First-principles data

formula, symmetry, functional, result
Ga3Co2Fe, P4/mmm, DFT-PBEsol, density of states within about 0.2 eV of the Fermi level 0.632 states/eV per atom; spin polarisation near the Fermi level -27.07 %; largest spin moment on one atom 0.259 μB
beta-SrBr2, Fm-3m, HSE06+D3, lowest optical phonon at the zone centre (negative if imaginary) 104.9 cm⁻¹